compound & case & method & remark & Fermi level above the valence band edge [eV] & rise of the absorption edge [eV] & optical effective mass of the electrons [m_e] & unscreened plasma energy [eV] \\
\hline
GaN:Zr (P6₃mc) with [Zr] = 6.1×10²⁰ cm⁻³ (1.39% of Ga sites) & periodic dopants in the neutral charge state, lattice vectors of the r2SCAN-relaxed undoped host, spin-orbit effects omitted & TASK on r2SCAN geometries & the same calculation in HSE06 missed its lab check & 3.939 & 1.083 & 0.370 & 1.51 \\